First-principles data

r2SCAN+rVV10 predicts that ZnGa4As4S in R3m has a ρ of 5.11 g/cm³, a formation energy ΔEcp relative to the most competing phases of 24 meV atom⁻¹ and a cohesive energy of 3.44 eV atom⁻¹.

r²SCAN gives Co3Al2B2 in Cmmm a ρ of 6.20 g/cm³, a formation energy ΔEcp relative to the most competing phases of 46 meV atom⁻¹, a cohesive energy of 5.16 eV atom⁻¹ and a total DOS at the Fermi energy of 0.29 per eV per atom.

r²SCAN predicts that Sc3FeC4 in Immm has a ρ of 4.41 g/cm³, a formation energy ΔEcp relative to the most competing phases of -16 meV atom⁻¹, a cohesive energy of 6.40 eV atom⁻¹ and a total DOS at the Fermi energy of 0.37 per eV per atom.

r²SCAN gives K3BiAs6Se12 in P-3 a ρ of 4.32 g/cm³, a formation energy ΔEcp relative to the most competing phases of -16 meV atom⁻¹ and a cohesive energy of 2.89 eV atom⁻¹.

r²SCAN predicts that ZnSn2O5 in Cmcm has a ρ of 6.08 g/cm³, a formation energy ΔEcp relative to the most competing phases of 85 meV atom⁻¹ and a cohesive energy of 4.50 eV atom⁻¹.

r2SCAN+rVV10 predicts that Sc2Zr3N4 in P-3m1 has a ρ of 5.93 g/cm³, a formation energy ΔEcp relative to the most competing phases of 36 meV atom⁻¹, a cohesive energy of 6.98 eV atom⁻¹ and a total DOS at the Fermi energy of 0.22 per eV per atom.

r²SCAN predicts that MgCuAs in Pnma has a ρ of 5.56 g/cm³, a formation energy ΔEcp relative to the most competing phases of 13 meV atom⁻¹ and a cohesive energy of 3.26 eV atom⁻¹.

r²SCAN gives Tb2Pd5Ge2 in C2/m a ρ of 10.16 g/cm³, a formation energy ΔEcp relative to the most competing phases of 79 meV atom⁻¹ and a total DOS at the Fermi energy of 0.42 per eV per atom.

r2SCAN+rVV10 predicts that Tl2ThTe3 in P21/m has a ρ of 7.60 g/cm³, a formation energy ΔEcp relative to the most competing phases of 19 meV atom⁻¹ and a cohesive energy of 4.00 eV atom⁻¹.

r2SCAN+rVV10 predicts that La5GaSn2 in I4/mcm has a ρ of 6.50 g/cm³, a formation energy ΔEcp relative to the most competing phases of 0 meV atom⁻¹, a cohesive energy of 4.62 eV atom⁻¹ and a total DOS at the Fermi energy of 0.83 per eV per atom.

r2SCAN+rVV10 predicts that SrTh3As4 in Pmmm has a ρ of 8.12 g/cm³, a formation energy ΔEcp relative to the most competing phases of 10 meV atom⁻¹, a cohesive energy of 5.75 eV atom⁻¹ and a total DOS at the Fermi energy of 0.35 per eV per atom.

r²SCAN gives Pt2Al in Pnma a ρ of 15.82 g/cm³, a formation energy ΔEcp relative to the most competing phases of -11 meV atom⁻¹, a cohesive energy of 5.89 eV atom⁻¹ and a total DOS at the Fermi energy of 0.36 per eV per atom.